Computed values

With PBE+D3(BJ), we obtain for a neutral Se vacancy (next to 1 Mo and 2 W) in W<sub>3</sub>MoS<sub>4</sub>Se<sub>4</sub> in Pmm2 (supercell size: 24 atoms) an average outward breathing displacement of the defect's nearest neighbours of -0.068 angstrom and a displacement d<sub>max</sub> of the most displaced host atom of 0.087 angstrom.
With rev-vdW-DF2, we obtain for a neutral Pb vacancy in α-PbO in P4/nmm (32-atom cell) an average outward breathing displacement of the defect's nearest neighbours of 0.198 angstrom and a displacement d<sub>max</sub> of the most displaced host atom of 0.200 angstrom.
With DFT-PBEsol, we obtain for a neutral O vacancy (site 1 of 2) in MgC<sub>4</sub>H<sub>4</sub>O<sub>4</sub> in C2 (supercell size: 26 atoms) an average outward breathing displacement of the defect's nearest neighbours of -0.129 angstrom and a displacement d<sub>max</sub> of the most displaced host atom of 0.674 angstrom.
With DFT-PBE, we obtain for a neutral Si vacancy (site 2 of 4) in PbSi<sub>4</sub>C<sub>5</sub> in R3m (supercell size: 30 atoms) an average outward breathing displacement of the defect's nearest neighbours of -0.770 angstrom and a displacement d<sub>max</sub> of the most displaced host atom of 2.262 angstrom.
Calculations on a neutral Pb vacancy in PbCdTe<sub>2</sub> in R-3m (supercell size: 28 atoms) with DFT-PBEsol yield an average outward breathing displacement of the defect's nearest neighbours of 0.031 angstrom and a displacement d<sub>max</sub> of the most displaced host atom of 0.094 angstrom.
With DFT-PBEsol, we obtain for a neutral Zn-on-Mg antisite (site 2 of 3) in Mg<sub>3</sub>ZnO<sub>4</sub> in Pm (supercell size: 32 atoms) an average outward breathing displacement of the defect's nearest neighbours of 0.011 angstrom and a displacement d<sub>max</sub> of the most displaced host atom of 0.033 angstrom.
With DFT (r2SCAN), we obtain for a neutral Ag-on-Li antisite (next to 4 Ag and 4 Li) in Li<sub>2</sub>AgIn in F-43m (supercell size: 32 atoms) an average outward breathing displacement of the defect's nearest neighbours of -0.007 angstrom and a displacement d<sub>max</sub> of the most displaced host atom of 0.035 angstrom.
With DFT (r2SCAN), we obtain for a neutral P-on-Al antisite (site 4 of 4) in Al4P3Sb in Cm (32-atom cell) an average outward breathing displacement of the defect's nearest neighbours of 0.065 angstrom and a displacement d<sub>max</sub> of the most displaced host atom of 0.146 angstrom.
Calculations on a neutral Sb vacancy in C1b NiMnSb (supercell size: 24 atoms) with DFT-PBEsol yield an average outward breathing displacement of the defect's nearest neighbours of 0.017 angstrom and a displacement d<sub>max</sub> of the most displaced host atom of 0.036 angstrom.
Calculations on a neutral As vacancy (site 3 of 6) in In<sub>5</sub>AlAs<sub>6</sub> in P1 (supercell size: 36 atoms) with DFT (r2SCAN) yield an average outward breathing displacement of the defect's nearest neighbours of -0.123 angstrom and a displacement d<sub>max</sub> of the most displaced host atom of 0.941 angstrom.
Calculations on a neutral Mg vacancy in wurtzite MgTe in P6<sub>3</sub>mc ((0001)-oriented, in-plane biaxial strain of -0.75%, supercell size 36 atoms) with DFT-PBE yield an average outward breathing displacement of the defect's nearest neighbours of -0.102 angstrom and a displacement d<sub>max</sub> of the most displaced host atom of 0.134 angstrom.
With DFT (LDA), we obtain for a neutral S vacancy in Ge2STe in Cm (36-atom cell) an average outward breathing displacement of the defect's nearest neighbours of -0.088 angstrom and a displacement d<sub>max</sub> of the most displaced host atom of 0.332 angstrom.
Calculations on a neutral N vacancy (site 3 of 4) in Ge3Sn3N8 in C2 (28-atom cell) with DFT-PBEsol yield an average outward breathing displacement of the defect's nearest neighbours of -0.086 angstrom and a displacement d<sub>max</sub> of the most displaced host atom of 0.300 angstrom.
With DFT (r2SCAN), we obtain for a neutral B vacancy (next to 6 B) in B<sub>6</sub>P in R-3m (supercell size: 28 atoms) an average outward breathing displacement of the defect's nearest neighbours of 0.040 angstrom and a displacement d<sub>max</sub> of the most displaced host atom of 0.258 angstrom.
Calculations on a neutral O vacancy (site 1 of 3) in SiO<sub>2</sub> in Imma (supercell size: 36 atoms) with DFT-PBE yield an average outward breathing displacement of the defect's nearest neighbours of -0.352 angstrom and a displacement d<sub>max</sub> of the most displaced host atom of 0.352 angstrom.
Calculations on a neutral As-on-P antisite (site 1 of 3) in Ga5AlP3As3 in P1 (36-atom cell) with DFT-PBEsol yield an average outward breathing displacement of the defect's nearest neighbours of 0.064 angstrom and a displacement d<sub>max</sub> of the most displaced host atom of 0.069 angstrom.
Calculations on a neutral O vacancy (next to 2 Hf and 1 V) in HfVO<sub>4</sub> in Cmmm (supercell size: 24 atoms) with DFT-PBEsol yield an average outward breathing displacement of the defect's nearest neighbours of 0.123 angstrom and a displacement d<sub>max</sub> of the most displaced host atom of 0.229 angstrom.
Calculations on a neutral Mo vacancy (site 1 of 2) in WMoN<sub>2</sub> in P3m1 (supercell size: 32 atoms) with DFT (LDA) yield an average outward breathing displacement of the defect's nearest neighbours of 0.020 angstrom and a displacement d<sub>max</sub> of the most displaced host atom of 0.166 angstrom.
Calculations on a neutral Se vacancy in Ti2S3Se in P3m1 (24-atom cell) with r2SCAN+D3(BJ) yield an average outward breathing displacement of the defect's nearest neighbours of 0.135 angstrom and a displacement d<sub>max</sub> of the most displaced host atom of 0.141 angstrom.
Calculations on a neutral Al-on-Ti antisite in TiV<sub>3</sub>Al<sub>2</sub>C<sub>2</sub> in P3m1 (supercell size: 32 atoms) with DFT (r2SCAN) yield an average outward breathing displacement of the defect's nearest neighbours of 0.002 angstrom and a displacement d<sub>max</sub> of the most displaced host atom of 0.015 angstrom.
With DFT (r2SCAN), we obtain for a neutral Si-on-C antisite in CSi<sub>7</sub> in P-4m2 (supercell size: 32 atoms) an average outward breathing displacement of the defect's nearest neighbours of 0.280 angstrom and a displacement d<sub>max</sub> of the most displaced host atom of 0.280 angstrom.
With DFT-PBE, we obtain for a neutral O vacancy (site 2 of 2) in Na<sub>2</sub>TaNbO<sub>6</sub> in R3 (supercell size: 40 atoms) an average outward breathing displacement of the defect's nearest neighbours of 0.089 angstrom and a displacement d<sub>max</sub> of the most displaced host atom of 0.390 angstrom.
Calculations on a neutral Ni vacancy in TiNiSi<sub>2</sub> in P4/mmm (supercell size: 32 atoms) with DFT-PBEsol yield an average outward breathing displacement of the defect's nearest neighbours of -0.005 angstrom and a displacement d<sub>max</sub> of the most displaced host atom of 0.284 angstrom.
With DFT-PBE, we obtain for a neutral Nb-on-Hf antisite in HfNbN<sub>2</sub> in Pmma (supercell size: 32 atoms) an average outward breathing displacement of the defect's nearest neighbours of -0.023 angstrom and a displacement d<sub>max</sub> of the most displaced host atom of 0.027 angstrom.
Calculations on a neutral S vacancy (site 3 of 3) in NbWS<sub>3</sub>Se in P3m1 (supercell size: 24 atoms) with rev-vdW-DF2 yield an average outward breathing displacement of the defect's nearest neighbours of -0.041 angstrom and a displacement d<sub>max</sub> of the most displaced host atom of 0.045 angstrom.
Calculations on a neutral Ga vacancy in CuAu-ordered GaAlN<sub>2</sub> in P-4m2 (supercell size: 32 atoms) with DFT-PBE yield an average outward breathing displacement of the defect's nearest neighbours of 0.178 angstrom and a displacement d<sub>max</sub> of the most displaced host atom of 0.178 angstrom.
Calculations on a neutral Cd vacancy (site 2 of 4) in Cd3HgZnSe5 in Cm (40-atom cell) with DFT (r2SCAN) yield an average outward breathing displacement of the defect's nearest neighbours of -0.241 angstrom and a displacement d<sub>max</sub> of the most displaced host atom of 0.314 angstrom.
Calculations on a neutral C vacancy (next to 3 Si and 1 Ti) in TiSiC<sub>2</sub> in R3m (supercell size: 64 atoms) with DFT-PBEsol yield an average outward breathing displacement of the defect's nearest neighbours of 0.036 angstrom and a displacement d<sub>max</sub> of the most displaced host atom of 0.206 angstrom.
With DFT (LDA), we obtain for a neutral Cu vacancy (next to 1 Br, 3 Cl and 1 Cu) in Cu<sub>2</sub>ClBr in P2<sub>1</sub>3 (supercell size: 32 atoms) an average outward breathing displacement of the defect's nearest neighbours of 0.108 angstrom and a displacement d<sub>max</sub> of the most displaced host atom of 0.257 angstrom.
With DFT-PBEsol, we obtain for a neutral O vacancy (next to 3 Ga and 1 Sc) in Sc<sub>2</sub>Ga<sub>2</sub>SiO<sub>8</sub> in C2/m (supercell size: 39 atoms) an average outward breathing displacement of the defect's nearest neighbours of -0.089 angstrom and a displacement d<sub>max</sub> of the most displaced host atom of 0.738 angstrom.
Calculations on a neutral Zr vacancy in Hf2ZrC3 in P-3m1 (24-atom cell) with DFT-PBEsol yield an average outward breathing displacement of the defect's nearest neighbours of 0.088 angstrom and a displacement d<sub>max</sub> of the most displaced host atom of 0.088 angstrom.
Calculations on a neutral Hf vacancy (site 3 of 3) in Hf3SSe5 in P3m1 (63-atom cell) with PBE+D3(BJ) yield an average outward breathing displacement of the defect's nearest neighbours of -0.043 angstrom and a displacement d<sub>max</sub> of the most displaced host atom of 0.070 angstrom.